Computed values

CrPO5, point defect Si_P in a sheet, on 1 of 4 sublattice sites | HSE12s (remark: doubtful) | ionization potential 9.1 eV
MgPbSSe (P-6m2), (11-20) surface, 4.0 Å thick film | PBEsol | ionization potential 5.4 eV
KBr3 (P-1), (110) surface, 10.9 Å thick film | HSE12 | ionization potential 7.3 eV
Ga5NAs4 (Imm2), (100) surface, 3.8 Å thick film | LDA | ionization potential 5.6 eV
Rb2TeCl6 (I4/m), (101) surface, 17.7 Å thick film | r2SCAN | ionization potential 6.3 eV
TiGeO4 (P21/c), (001) surface, 9.8 Å film | r2SCAN | ionization potential 7.1 eV
Ga6Te4SeS (Cm), sheet, 2 monolayers | rev-vdW-DF2 (remark: doubtful) | ionization potential 5.3 eV
Mo2S2SeTe (Pm), sheet, 2 monolayers | HSE06+D3(BJ) (remark: doubtful) | ionization potential 4.8 eV
scheelite-type YVO4, (101) surface, 13.7 Å thick film | HSE06 | ionization potential 6.9 eV
SrAs2O6 (P63/mcm), (10-11) surface, 7.9 Å thick film | HSE03 | ionization potential 8.0 eV
ordered In0.25Al0.75Sb (R3m), (11-20) surface, 4.4 Å thick film | r2SCAN | ionization potential 5.3 eV
ScPS4, point defect Pb_Sc in a sheet, on 1 of 6 sublattice sites | LDA | ionization potential 6.4 eV